{"formula": "Si-I", "case": "substitutional Bi complexed with substitutional Te, charge +1, atom: Bi with 3 Si at 2.63 Å and 1 Te at 3.23 Å, part of the defect", "xc": "HSE06 ΔSCF on r2SCAN geometries", "remark": "such values missed their lab check, which had only other elements; one k-point can split like atoms by about 0.3 eV; the frozen core may make Bi's shifts too large", "Bi 4f BE shift referenced to the bismuth-on-silicon defect with charge +1 [eV]": -0.75}